Calculated properties

InAl2N3 in P-3m1, +2% uniaxial strain along [1-100]; rMS-RPBEl; energy relative to the unstrained cell: 3.965 meV/atom; uniaxial stress, positive in tension: 6.546 GPa
rhombohedral perovskite potassium niobate, biaxial ε_∥ = +2.4%, (112̄0) plane; AM05; energy relative to the unstrained cell: 10.59 meV/atom; mean in-plane stress, positive in tension: 5.144 GPa
monoclinic InAlCl₆ in #5, +1% (001) biaxial strain, out-of-plane dimension fixed; BEEF-vdW; energy relative to the unstrained cell: 0.805 meV/atom; mean in-plane stress, positive in tension: 0.704 GPa
HgMg3Te4 in Amm2, +1% uniaxial strain along [001]; PBEsol; energy relative to the unstrained cell: 0.212 meV/atom; uniaxial stress, positive in tension: 0.206 GPa
NaCl-type barium oxide, biaxial ε_∥ = -1.2%, (001) plane; rigid-ion Morse (force field); energy relative to the unstrained cell: 2.962 meV/atom; mean in-plane stress, positive in tension: -1.966 GPa
D022 VPt3 in I4/mmm, +1.5% uniaxial strain along [110], other dimensions held; MEAM (force field); energy relative to the unstrained cell: 4.564 meV/atom; uniaxial stress, positive in tension: 6.948 GPa
triclinic Sr₄ZrPb₃O₁₂ in #2, biaxial ε_∥ = +0.8%, (010) plane; CHGNet 0.3.0 (machine-learned potential); energy relative to the unstrained cell: 0.809 meV/atom; mean in-plane stress, positive in tension: 1.073 GPa
LiCu3 in Pm-3m, +3.6% shear strain between [110] and [001]; LAK; energy relative to the unstrained cell: 2.529 meV/atom; shear stress: 1.990 GPa
monoclinic Cu₄SnGeS₆ in #8, +3% (100) biaxial strain, out-of-plane dimension fixed; PET-OMat-S (machine-learned potential); energy relative to the unstrained cell: 16.63 meV/atom; mean in-plane stress, positive in tension: 4.224 GPa
D022 niobium trialuminide in #139, -1% uniaxial strain parallel to [100]; PET-OMat-S (machine-learned potential); energy relative to the unstrained cell: 0.859 meV/atom; uniaxial stress, positive in tension: -1.708 GPa
zinc telluride, -0.8% uniaxial strain parallel to [111]; PBEsol+D3(BJ); energy relative to the unstrained cell: 0.471 meV/atom; uniaxial stress, positive in tension: -0.678 GPa
ScInN2 in R-3m, +2.4% biaxial strain in the (0001) plane; LDA; energy relative to the unstrained cell: 18.34 meV/atom; mean in-plane stress, positive in tension: 10.13 GPa
orthorhombic YSc₂InN₄ in #65, biaxial ε_∥ = +0.5%, (001) plane; WC; energy relative to the unstrained cell: 0.617 meV/atom; mean in-plane stress, positive in tension: 1.993 GPa
orthorhombic CuIr₃ in #65, -1.2% uniaxial strain parallel to [100]; PET-OMat-S (machine-learned potential); energy relative to the unstrained cell: 1.886 meV/atom; uniaxial stress, positive in tension: -3.686 GPa
wurtzite cadmium sulfide, -1.5% uniaxial strain parallel to [11̄00]; r²SCAN; energy relative to the unstrained cell: 0.850 meV/atom; uniaxial stress, positive in tension: -0.697 GPa
SrBi2S6 in P-31m, +2% uniaxial strain along [1-100], other dimensions held; mBEEF; energy relative to the unstrained cell: 2.190 meV/atom; uniaxial stress, positive in tension: 1.382 GPa